Calculated properties

| compound | method | volume [Å³ per atom] |
|---|---|---|
| L10 PtPd | MACE-MPA-0 (machine-learned potential) | 15.4 |